Simulation summary

crystal	symmetry	experiment	functional	result
CuAsF5	P21	-	r2SCAN+rVV10	density ρ 4.09 g/cm3; decomposition energy ΔE_d (compound minus competing phases) 11 meV atom⁻¹; cohesive energy per atom 3.76 eV per atom
LiFe(SO4)F	#1	LiFe(SO4)F (triclinic, P-1): density 3.23 g/cm³	r2SCAN+U	density ρ 3.31 g/cm3; decomposition energy ΔE_d (compound minus competing phases) 17 meV atom⁻¹